Calculated properties

Calculations on a neutral Ga-on-Sb antisite (Ga(Sb)) (site 3 of 3) in Ga6AlAs4Sb3 (P1, triclinic) (28-atom supercell, referenced to the pure elements) with DFT-PBEsol (remark: doubtful) yield a defect formation energy of 1.11 eV.

With PBEsol+DMFT, we obtain for a Ru substitutional on Fe (Ru(Fe)) in ScFeCo2Sb2 (Pmn2_1, orthorhombic) (1-in-4 replacement) a largest lasting moment of a d shell in the paramagnet of 2.584 μB and a largest instantaneous moment of a d shell of 2.783 μB.

With DFT (LDA), we obtain for a two-dimensional structure of In6Ga2TeSe7 (Cm, monoclinic) (2-layer-thick film) a calculated smallest direct gap of 0.986 eV.

With DFT (r2SCAN), we obtain for a neutral O vacancy (next to 1 Hf, 1 Si and 1 Ti) in HfTiSi2O8 (Immm) (48-atom cell, from the pure elements) (remark: doubtful) a defect formation energy of 5.83 eV.

Calculations on Si substituting for C in SnC2O4 (C2/c) (1 in 12) with hybrid DFT (HSE06) yield a calculated widest gap near the Fermi level of 3.143 eV and a calculated gap between filled and empty levels of 3.143 eV.

Calculations on a thin film exposing the (001) face of LiYbO2 (~7 Å thick) with hybrid DFT (HSE06) yield a density of states within about 0.2 eV of the Fermi level of 0.496 states/eV per atom.

Calculations on neutral F at an interstitial site (F(i)) in GaAl3P2As2 (R3m, rhombohedral) (32-atom supercell, referenced to the pure elements) with DFT-PBEsol yield a defect formation energy of -2.06 eV.

Calculations on a neutral Al-on-Ru antisite (Al(Ru)) in RuCo2PtAl4 (Cmmm, orthorhombic) (supercell of 32 atoms) with DFT-PBEsol yield a density of states within about 0.4 eV of the Fermi level of 0.395 states/eV per atom, a spin polarisation near the Fermi level of 4.53 %, a net spin moment of the cell of 2.683 μB and a largest spin moment on one atom of 0.403 μB.

Calculations on the (11-20) surface of Ti4AuGaC2 (P-6m2, hexagonal) (7.6 Å slab) with hybrid DFT (HSE06) (remark: doubtful: it includes the strain energy of another functional's geometry) yield a surface energy of 2.37 J/m².

Calculations on the (10-11) surface of VNi6Ge6 (P6/mmm, hexagonal) (11.3 Å slab) with DFT-PBEsol yield a net moment of 0.16 μB per atom.

With MACE-MPA-0 (machine-learned potential), we obtain for Ta3Nb2W5 (P2/m) a shear modulus (Hill average) of 92.94 GPa, a Young's modulus (Hill average) of 251.9 GPa, a Poisson's ratio (Hill average) of 0.355, a longitudinal speed of sound in a polycrystal of 5.072 km/s, a transverse speed of sound in a polycrystal of 2.403 km/s and an elastic Debye temperature of 313.0 K.

With DFT (r2SCAN), we obtain for the (110) surface of RbCl2F (P4/mmm, tetragonal) (11.2 Å slab) an ionization potential of 6.44 eV.